Calculated properties

Task: estimate the HSE06//r2SCAN+rVV10 result for the removal of one surface atom as GeH2(g) on Ge(100)-(2×1) slab with one H per dimer atom, after 0.8 HF molecules per nm² are adsorbed (1.28 nm² surface cell) (remark: not checked against measurements; a rebuilt layer, which a real surface needn't reach; an upper bound).
Answer: minimum removal energy over the sites sampled, any ligands coming from the surface 3.69 eV

Q: What does HSE06//r2SCAN+rVV10 give for the removal of one surface atom as NH3(g) on AlN(0001) with 75% of the surface Al atoms terminated by NH₂ and 25% by NH₃, after adsorption of 2.0 HCl/nm² (1.00 nm² surface cell) (remark: not checked against measurements; a rebuilt layer, which a real surface needn't reach; an upper bound; the polar slab has an unscreened field)?
A: The minimum removal energy over the sites sampled, any ligands coming from the surface is 0.54 eV.

Task: estimate the rev-vdW-DF2//r2SCAN+rVV10 result for the removal of one surface atom as H2O(g) on rearranged form of bare monoclinic ZrO2(001), after adsorbing 11.2 HCl per nm² (1.07 nm² cell) (remark: not checked against measurements; a rebuilt layer, which a real surface needn't reach; an upper bound).
Answer: minimum removal energy over the sites sampled, any ligands coming from the surface 0.80 eV

Task: estimate the RPBE//r2SCAN+rVV10 result for the removal of one surface atom as IrI4(g) on bare Ir(100) following iodine adsorption, 13.6 × 10¹⁴ cm⁻² I added (1.18 nm² surface cell) (remark: not checked against measurements; a rebuilt layer, which a real surface needn't reach; an upper bound).
Answer: minimum removal energy over the sites sampled, any ligands coming from the surface -0.72 eV

Task: estimate the RPBE//r2SCAN+rVV10 result for the removal of one surface atom as SiF4(g) on initially clean, siloxane-terminated α-quartz SiO₂(0001) surface after adsorption of 2.8 HF molecules per nm² (1.44 nm² surface cell) (remark: not checked against measurements; a rebuilt layer, which a real surface needn't reach; an upper bound).
Answer: minimum removal energy over the sites sampled, any ligands coming from the surface 5.57 eV

Task: estimate the RPBE//r2SCAN+rVV10 result for the removal of one surface atom as CF(g) on diamond(111), with one H on each top C atom, after replacing 18.3 H per nm² by F (0.88 nm² cell) (remark: not checked against measurements; an upper bound).
Answer: minimum removal energy over the sites sampled, any ligands coming from the surface 7.89 eV

Q: What does r2SCAN+rVV10 give for the removal of one surface atom as GaBr3(g) on GaAs(110) slab with 4.4 HBr per nm² adsorbed on its originally bare surface (1.35 nm² surface cell) (remark: not checked against measurements; an upper bound)?
A: The minimum removal energy over the sites sampled, any ligands coming from the surface is 3.80 eV.

Task: estimate the rev-vdW-DF2//r2SCAN+rVV10 result for the removal of one surface atom as CoCl3(g) on initially bare Co(0001), after adsorbing 9.5 Cl per nm² (0.63 nm² cell) (remark: not checked against measurements; an upper bound; its electronic state is in doubt).
Answer: minimum removal energy over the sites sampled, any ligands coming from the surface 4.11 eV